{"formula": "tetragonal Tl2HgGeTe4", "sg": "I-42m", "xc": "r2SCAN+rVV10 shifted to the HSE06 gap", "calculated offset of the absorption onset above the band gap [eV]": 0.47, "direct absorption edge (α = 10 μm⁻¹) [eV]": 1.55, "coefficient of direct absorption for 589 nm light [per μm]": 20, "limiting efficiency of a 0.5-micrometre-thick solar cell based on the direct absorption spectrum [%]": 7.5}
{"formula": "monoclinic rubidium praseodymium tungsten oxide RbPrW2O8", "sg": "C2/c", "xc": "r²SCAN", "effective hole mass along a direction tilted 2° from the c axis [m_0]": 3.0, "hole effective mass m_h* at 2° from the (100) normal [m_0]": 7.9, "effective hole mass parallel to b [m_0]": 28}
{"formula": "tetragonal lead palladium chloride PbPdCl4", "sg": "I-4m2", "xc": "r2SCAN+rVV10", "average Pb Bader charge [e]": 1.38, "average Pd Bader charge [e]": 0.67, "average Cl Bader charge [e]": -0.51}
{"formula": "C12H8FeN2", "sg": "P21/m", "xc": "r2SCAN+rVV10", "elastic stiffness C44 [GPa]": 3.9, "elastic stiffness C55 [GPa]": 5.4, "elastic stiffness C66 [GPa]": 8.5, "elastic stiffness C15 [GPa]": 1.2, "elastic stiffness C25 [GPa]": 2.4, "elastic stiffness C35 [GPa]": -1.7}
{"formula": "trigonal silver rhodium molybdenum oxide AgRhMo2O8", "sg": "P-3m1", "xc": "r2SCAN shifted to the HSE06 gap", "direct absorption edge (α = 1 μm⁻¹) [eV]": 3.42, "calculated offset of the absorption onset above the band gap [eV]": 0.14, "direct absorption edge (α = 10 μm⁻¹) [eV]": 3.43, "coefficient of direct absorption for 589 nm light [per μm]": 0.00, "limiting efficiency of a 0.5-micrometre-thick solar cell based on the direct absorption spectrum [%]": 1.5}
{"formula": "triclinic C8H14Cl4CuN4S2", "sg": "P-1", "xc": "r2SCAN+rVV10", "hole effective mass at 4° from [011] [m_0]": 10, "hole effective mass at 22° from [1−10] [m_0]": 18, "hole effective mass at 5° from [110] [m_0]": 38}
{"formula": "monoclinic intermetallic Sr4Ag3Au5", "sg": "Pm", "xc": "r²SCAN", "n(Ag 4d) per atom summed over filled states": 9.9, "Ag 4d-band center vs. E_F (occupied states) [eV]": -4.89, "n(Au 5d) per atom summed over filled states": 9.8, "Au 5d-band center vs. E_F (occupied states) [eV]": -4.52}
{"formula": "rhombohedral intermetallic Sc4NiRu2Zn", "sg": "R-3m", "xc": "r²SCAN", "unscreened Drude plasma frequency ħω_p [eV]": 4.41, "minimum unscreened ħω_p over polarizations [eV]": 4.35, "lowest bulk plasmon energy [eV]": 13.56, "Q_LSP (−ε′/ε″) at 633 nm": 0.07, "total solar absorptance of an opaque surface [%]": 41, "visible light transmittance of a 10 nm film [%]": 36}